Computed values

Q: What does r²SCAN+rVV10 give for Sc-doped, O-deficient tetragonal HfO$_2$ (P42/nmc) with Sc on 6.25% of cation sites and compensating vacancies on 1.56% of O sites (Hf$_{30}$Sc$_2$O$_{63}$ SQS supercell, one configuration, matched to the polar phase's (111) plane at 0% biaxial strain, own lowest-energy orientation) (remark: the tetragonal cell is distorted, and is tetragonal only on average)?
A: The average Born effective charge of Sc is 3.87 e, the average Born effective charge of Hf is 5.19 e and the average Born effective charge of O is -2.59 e.

Task: estimate the r²SCAN+rVV10 result for Sc-doped, O-deficient tetragonal Hf$_{0.5}$Zr$_{0.5}$O$_2$ (P42/nmc) with Sc on 6.25% of cation sites and compensating vacancies on 1.56% of O sites (Hf$_{15}$Zr$_{15}$Sc$_2$O$_{63}$ SQS supercell, one configuration, matched to the polar phase's (111) plane at -2% biaxial strain, own lowest-energy orientation) (remark: the tetragonal cell is distorted, and is tetragonal only on average).
Answer: average Born effective charge of Sc 3.93 e, average Born effective charge of Hf 5.21 e, average Born effective charge of Zr 5.32 e and average Born effective charge of O -2.63 e

Task: estimate the r²SCAN+rVV10 result for Pca2₁ HfO$_2$ with 12.5% Sc on cation sites, compensated by vacancies on 3.12% of O sites (fully relaxed, single Hf$_{28}$Sc$_4$O$_{62}$ SQS).
Answer: average Born effective charge of Sc 3.92 e, average Born effective charge of Hf 5.15 e and average Born effective charge of O -2.58 e

Q: What does r²SCAN+rVV10 give for monoclinic P21/c ZrO$_2$ with 6.25% cation-site Sc doping and 1.56% of O sites vacant for charge compensation (Zr$_{30}$Sc$_2$O$_{63}$ SQS supercell, one configuration, matched to the polar phase's (001) plane at -2% biaxial strain, own lowest-energy orientation)?
A: The average Born effective charge of Sc is 3.92 e, the average Born effective charge of Zr is 5.28 e and the average Born effective charge of O is -2.64 e.